Computed values

Calculations on Zn₂SiGePAs₃ in P1 with DFT-HSE06 (remark: doubtful: it includes the strain energy of another functional's geometry) yield a mixing energy relative to Zn₂Si₂PAs₃ and Zn₂Ge₂PAs₃ in the C2 structure of 0.030 meV atom⁻¹.